Calculated properties

clean Ru(0001), tetrakis(dimethylamido)hafnium adsorbed on a full inhibitor layer of thiophene (bound by thiophene → C4H4S*; 2.5 per nm²), 1.57 nm² cell; r2SCAN+rVV10; shortest distance from the molecule's Hf to an inhibitor's S: 3.14 Å; height of the precursor's Hf above the undisturbed layer's top heavy atom: 2.6 Å; net Bader charge of the adsorbed molecule: 0.00 e